Zr2BC(10-10) (R-3m, no. 166) (t_film = 5.8 Å) was studied in PET-OMat-S (machine-learned potential), where its γ_surf equals 2.87 J/m².